4H-SiC (P6_3mc), Mg_Si-C_i complex, 4H polytype, charge -2, Cs symmetry, atom: the defect's C, with 1 C, 2 Si and 1 Mg as neighbours | r2SCAN | largest wavenumber from the one-atom partial Hessian (rest of the lattice frozen): 1243 cm-1 | single-atom vibrational frequency along the axis of intermediate stiffness with all other atoms frozen: 708 cm-1 | single-atom vibrational frequency in the softest direction with all other atoms frozen: 543 cm-1